crystal & symmetry & system & theory & remark & result \\
\hline
ZrTi$_{2}$NiSi$_{4}$ & Pm & neutral Zr vacancy, 32-atom cell, from the pure elements & vdW-DF2 & doubtful: it includes the strain energy of another functional's geometry & ΔE$_{f}$ 1.56 eV \\
Y$_{5}$Pd$_{2}$Ag & Fmmm & neutral Y vacancy (3-fold site), 32-atom cell, from the pure elements & r2SCAN+SOC & doubtful: it includes the strain energy of another functional's geometry & ΔE$_{f}$ 1.89 eV \\
MnCo$_{3}$Al$_{2}$ & P4/mmm & (101) surface, 10.7 Å film & r2SCAN & doubtful: the cell isn't fully relaxed & magnetization M 1.00 μB/atom \\
K$_{2}$TcCl$_{6}$ (potassium hexachlorotechnetate) & - & thin (111)-oriented layer, about 11 Å thick & vdW-DF3-opt1 & - & WF 5.45 eV \\
Cd$_{3}$Se$_{2}$Te & I-4m2 & - & PET-OMat-S (machine-learned potential) & - & B$_{0}$ 41 GPa \\
Cd3HgZn2Te6 & P3m1 & - & HSE06 & - & formation enthalpy -0.54 eV atom⁻¹ \\
Y$_{2}$Pt$_{3}$AlSi$_{4}$ & P-4m2 & - & HSE06 & - & density of states within about 0.4 eV of the Fermi energy 0.240 states/eV per atom \\
RuCoCu2Al6 & P3m1 & - & r2SCAN & - & density of states within about 0.2 eV of the Fermi energy 0.332 states/eV per atom \\
Zr$_{2}$FePd$_{9}$ & P4/mmm & vanadium substitutional on Zr, 1 in 4 & PBEsol & - & substitution energy E$_{sub}$ 2.49 eV \\
La$_{3}$Ni$_{7}$Cu$_{2}$ & C2/m & - & PBEsol & doubtful: it relaxed to a cell whose proportions differ from the given one's by over 8%; without LO-TO splitting & top zone-centre optical mode 272 cm^-1 \\
ordered Hf$_{0.75}$Zr$_{0.25}$S$_{2}$ & R-3m & 2D sheet, 1 layer & rev-vdW-DF2 & - & ionization potential (IP) 6.53 eV \\
CaSn$_{2}$Se$_{3}$ & C2/m & - & r2SCAN & - & formation enthalpy -1.02 eV atom⁻¹ \\